Simulation summary

Task: estimate the r2SCAN+rVV10 result for Sn3TeSe5 (space group R3) (+1.5% biaxial strain in the (0001) plane).
Answer: min. optical phonon freq. at Γ (imag. as negative) 58.66 cm^-1

Q: What does r2SCAN meta-GGA give for Ir$_6$WTa (space group P$\bar{6}$m2, no. 187)?
A: The unit-cell parameter a is 5.527 Å, the c-axis length is 4.420 Å, the density ρ is 21.56 g/cc and the ⟨d$_{NN}$⟩ is 2.719 Å.

Task: estimate the PET-MAD-S 1.6 (machine-learned potential) result for Zr2Se (space group P63/mmc) (+1% biaxial strain in the (11-20) plane) (remark: without LO-TO splitting).
Answer: ω$_{max}$(Γ) 224 cm^-1

Q: What does r2SCAN+rVV10 give for Ti3VCr2N6 (space group C2/m)?
A: The formation energy from the elements is -1.5 eV/atom.

Task: estimate the HSE06 hybrid DFT result for SnPb$_4$STe$_4$ (space group R$\bar{3}$m, no. 166) (+2% isotropic strain within the (10$\bar{1}$0) plane).
Answer: min. optical phonon freq. at Γ (imag. as negative) -46.22 cm^-1

Q: What does DFT (PBEsol) give for Nb$_4$TiTaSi$_4$ (space group P4/m, no. 83)?
A: The formation energy from the elements is -0.8 eV/atom.

Q: What does r2SCAN meta-GGA give for Zr$_3$MgN (space group Pm$\bar{3}$m, no. 221)?
A: The min. optical phonon freq. at Γ (imag. as negative) is 164.8 cm^-1.

Q: What does SevenNet-l3i5 (machine-learned potential) give for Ni$_3$B (trinickel boride) (space group R$\bar{3}$c, no. 167)?
A: The min. optical phonon freq. at Γ (imag. as negative) is 117.7 cm^-1.